Simulation summary

formula; space group; functional; remark; highest zone-center phonon frequency [cm⁻¹]
SnSi5; P2/m; GFN1-xTB (tight binding); without LO-TO splitting; 487